DFT-r2SCAN run on HfZr5N6 (space group C2/m) finished: density of states within about 0.4 eV of the Fermi level = 0.306 states/eV per atom
PET-OMat-S (machine-learned potential) run on Sr₂NiMoO₆ (space group Fm3̄m, cubic), -1% equibiaxial strain in (001) finished: energy relative to the unstrained cell = 2.037 meV/atom, mean in-plane stress, positive in tension = -2.596 GPa
DFT-PBEsol run on delta1-MoN finished: lattice constant a = 2.846 Å, lattice constant c = 2.827 Å, density = 9.208 g/cm³, mean distance to the nearest neighbour = 2.167 Å, shortest distance from Mo to its first shell of neighbours = 2.167 Å, longest distance from Mo to its first shell of neighbours = 2.167 Å [measured: a = 2.86, c = 2.804 Å (WC type); MoN (hexagonal): density = 9.2 g/cm³ (298 K)]
HSE06@PBE run on Sn₃BrI₅ (space group P3m1, trigonal), at the lattice parameters of Ge₃BrI₅ finished: calculated smallest direct gap = 1.861 eV